Simulation summary

HSEsol gives FeNi7B4 (Cmm2, orthorhombic) (remark: doubtful) a volume of 8 Å³/atom.